Simulation summary

| crystal | space group | functional | plasma energy ħω_p [eV] | square root of the mean-square Fermi velocity [×10⁵ m/s] | ρ0 × λ [×10⁻¹⁶ Ω m²] | lowest Drude plasma frequency [eV] | ωp,max [eV] | resistivity scaling figure of merit ρλ for the best axis [×10⁻¹⁶ Ω m²] |
|---|---|---|---|---|---|---|---|---|
| Al2 Cu2 Ni1 Pt1 Ti2 | P-4m2 | r2SCAN | 2.70 | 3.03 | 22.0 | 2.68 | 2.74 | 21.7 |
| Al3 Ni2 Rh1 | P4/mmm | r2SCAN | 5.67 | 6.37 | 10.3 | 5.63 | 5.69 | 9.91 |
| Mn2PdCuN | P4/mmm | r2SCAN | 2.33 | 3.04 | 33.4 | 2.04 | 2.46 | 31.2 |
| Fe6 P4 Ti1 | P-6m2 | r2SCAN | 0.96 | 1.49 | 85.2 | 0.94 | 1.00 | 77.1 |
| ZrMn6Ge5Sb | P-6m2 | r2SCAN | 1.36 | 1.80 | 55.1 | 1.31 | 1.47 | 52.1 |
| Al6 Mg1 Pd3 | P2_1/m | r2SCAN | 4.29 | 6.52 | 18.8 | 2.90 | 5.50 | 12.5 |
| Fe8 Ir1 Zr3 | R3m | r2SCAN | 2.48 | 2.17 | 19.5 | 1.89 | 2.73 | 16.5 |
| Au3 Ga2 Pd4 | C2/m | r2SCAN | 5.87 | 8.65 | 12.9 | 4.02 | 7.06 | 9.17 |
| Mg1 Sn1 | Amm2 | r2SCAN | 7.64 | 11.1 | 9.96 | 6.88 | 8.49 | 9.01 |
| Ba5 Cu2 Ga1 | I4/mcm | r2SCAN | 1.76 | 2.39 | 40.4 | 1.65 | 1.82 | 37.8 |
| Mn1 Sb2 Ti4 | I4/mcm | r2SCAN | 1.88 | 2.51 | 37.8 | 1.20 | 2.78 | 18.8 |
| Hf5Zr5Sn6 | Amm2 | r2SCAN | 2.62 | 3.61 | 27.0 | 2.18 | 3.28 | 17.7 |
| Sc1 Y3 | P-6m2 | r2SCAN | 2.62 | 3.30 | 24.8 | 2.54 | 2.66 | 24.2 |
| Nb2Mn3Ru | C2/m | r2SCAN | 1.97 | 1.47 | 20.4 | 1.66 | 2.12 | 17.9 |
| Fe3Co2Ni3 | Immm | r2SCAN | 6.53 | 5.42 | 8.47 | 6.47 | 6.59 | 8.02 |
| Ga1 Ge1 La1 Pt2 | P4/nmm | r2SCAN | 4.53 | 5.40 | 13.4 | 2.89 | 5.15 | 10.3 |
| Y6MgPd2 | Immm | r2SCAN | 1.59 | 1.68 | 36.2 | 1.31 | 1.92 | 26.6 |
| Y3Co2Ni7 | R-3m | r2SCAN | 2.45 | 2.21 | 22.4 | 2.36 | 2.63 | 19.4 |
| Cu1 Te3 | R-3m | r²SCAN+rVV10 | 6.90 | 9.53 | 10.4 | 6.14 | 8.21 | 7.63 |
| Ag5 Sn1 Zn2 | I4/mmm | r2SCAN | 7.12 | 11.7 | 11.7 | 6.85 | 7.25 | 11.3 |
| Al1 Sn1 Sr2 Te5 | Cmc2_1 | r²SCAN+rVV10 | 1.76 | 3.81 | 65.0 | 0.70 | 2.20 | 39.2 |
| Mn1 Rb2 Se3 | Cmcm | r²SCAN+rVV10 | 0.90 | 3.21 | 222 | 0.11 | 1.52 | 80.3 |
| Ba3Mg3Al8 | Immm | r2SCAN | 3.00 | 6.01 | 35.3 | 2.33 | 3.42 | 30.6 |
| Sc6MgSb2 | P-62m | r2SCAN | 1.99 | 2.20 | 30.0 | 1.46 | 2.76 | 16.5 |
| Cu1 La2 Ni2 | P4/mbm | r2SCAN | 3.51 | 3.43 | 14.9 | 3.48 | 3.57 | 13.8 |
| Ag3 Ge2 Sr1 | C2/m | r2SCAN | 3.95 | 5.13 | 17.5 | 3.10 | 4.74 | 12.5 |
| K3AgMn2Br9 | P-3m1 | r²SCAN+U+rVV10 | 1.60 | 4.62 | 95.0 | 1.58 | 1.61 | 92.8 |
| La1 Mg1 Sc1 Zn1 | P4mm | r2SCAN | 2.74 | 2.83 | 21.3 | 2.61 | 2.81 | 20.3 |
| As1 Ge1 Ni1 | Pmn2_1 | r2SCAN | 3.90 | 7.15 | 23.9 | 2.40 | 5.75 | 11.4 |
| Hf3 Ir6 Si5 | Pmmn | r2SCAN | 1.86 | 2.93 | 46.1 | 1.39 | 2.33 | 30.8 |
| Al2 Ir1 Pd1 Sr1 | P4/nmm | r2SCAN | 4.49 | 5.65 | 14.5 | 3.61 | 4.87 | 12.2 |
| Ga1 La2 Ru1 | P2_1/m | r2SCAN | 3.08 | 3.41 | 19.1 | 2.77 | 3.25 | 17.6 |